Calculated properties

r²SCAN predicts that the (211) surface of Sc4V6C9 (P2/m) has an E_vac − E_F of 3.8 eV.
r²SCAN gives a (100)-oriented surface of monoclinic LiMgScNb6O11 (P2_1/m) a surface energy σ of 1.4 J/m².
r²SCAN gives interstitial H in ScTiAl4 (F-43m) an E_b of one added H atom of -0.15 eV, a V(host + one H atom) − V(host) of 1.7 Å³ and a H-induced change in net cell magnetic moment (one atom added) of -0.97 Bohr magnetons.
HSE06 gives BaSi2O5 (Pnma) a calculated energy gap of 6.6 eV.
r²SCAN gives tetragonal Mg2OTe (P4/nmm) a magnetic moment of 0.0 Bohr magnetons per atom.
r²SCAN predicts that trigonal Dy4Be3Al3As9 (P-3m1) has a cell volume per atom of 22 Å^3/atom.
r²SCAN predicts that a (310)-oriented surface of monoclinic Ni6V2O9 (C2/m) has an ionization potential of 3.7 eV.
r²SCAN gives monoclinic Rb2Zn2ThSeS4 (C2/m) a cell volume per atom of 28 Å^3/atom.
r2SCAN+rVV10 gives Y3Pt5Bi5 (R3m) a cell volume per atom of 24 Å^3/atom.
r2SCAN+rVV10 gives a neutral vacancy on the Cu sublattice (v_{Cu}) in orthorhombic K2CuVTe4 (Fddd) (Cu-rich) an E_f of 0.8 eV.
the RPA on formation and cohesion (on r2SCAN's orbitals) predicts that hexagonal CaHf2ZrN4 (P6_3/mmc) (remark: from hcp Zr) has a formation energy E_f at the RPA level of -1.79 eV/atom.
r²SCAN predicts that a (101)-oriented surface of tetragonal SrLaPrCo2ThO8 (P4mm) has a surface energy σ of 1.0 J/m².
r2SCAN+rVV10 predicts that tetragonal Ba4NiSe3 (I4/mmm) has an E_f of -1.6 eV/atom.
r2SCAN+rVV10 gives a (001)-oriented surface of monoclinic CsRbC2O4 (P2_1/c) a surface energy σ of 0.3 J/m².
r²SCAN predicts that a (100)-oriented surface of monoclinic Mn10Zn2C5 (C2/m) has an E_vac − E_F of 4.2 eV.
PET-MAD corrected by r2SCAN, by classical dynamics predicts that rhombohedral YCu3S3 (R-3) (element: Cu, temperature: 600, vacancies: 4) (remark: from a line fitted to a curved Arrhenius plot) has an Arrhenius activation energy of copper diffusivity with 4% of copper sites unoccupied from MD simulations using a DFT-corrected machine-learning potential of 0.54 eV.
r2SCAN+rVV10 predicts that a (100)-oriented surface of tetragonal Sr4AcAsSe4 (I4/m) has a surface energy σ of 0.7 J/m².
r2SCAN+rVV10 predicts that monoclinic CsSnTe2 (C2/m) has an E_f of -0.7 eV/atom.
r2SCAN+rVV10 gives tetragonal K2Sn2O3 (P4_2/nnm) a shear modulus of elasticity of 23 GPa and an E of 56 GPa.
r2SCANh predicts that trigonal AgGa15As15I (P3m1) has an E_f of -0.4 eV/atom.
r2SCAN+U predicts that trirutile NiSb2O6 has a compression modulus of 202 GPa.
r²SCAN predicts that Ta9S (P4/nmm) has a magnetic moment of 0.0 Bohr magnetons per atom.
r²SCAN gives Y2O3 (R-3c) a compression modulus of 148 GPa. In experiments on Y2O3 (Ia-3), the bulk modulus is 145 GPa.
r2SCAN+U gives rhombohedral Fe7CrW12O48 (R3) a calculated density of 4.81 g/cc and an energy above the lowest-energy combination of other phases of 44 meV atom⁻¹.
r2SCAN+rVV10 predicts that triclinic AgNb3F18 (P-1) (no spin) has a calculated density of 4.05 g/cc and a cohesive energy per atom of 4.74 eV/atom.
DD-r2SCANH with spin-orbit coupling gives rhombohedral Ca2PbZrO6 (R-3) a DD-r²SCANH E_g(min. direct) − E_g(fundamental) of 0.11 eV.
r2SCAN+rVV10 predicts that trigonal LiInP2Se6 (P-31c) has a cell volume per atom of 24 Å^3/atom.
r2SCAN+U predicts that FeSi5O12 (P2) has a compression modulus of 35 GPa.
r²SCAN gives IrBiSb (P21/c) a calculated density of 12.19 g/cc, an energy above the lowest-energy combination of other phases of -17 meV atom⁻¹ and a cohesive energy per atom of 4.25 eV/atom.
r²SCAN gives orthorhombic LiZn2AlS4 (Pmn2_1) an E_f of -1.2 eV/atom.
r2SCAN+rVV10 predicts that tetragonal BaRh4Al4 (P4/nmm) has a compression modulus of 60 GPa.
HSE06 predicts that rhombohedral Y3As5O12 (R3) has a cell volume per atom of 15 Å^3/atom.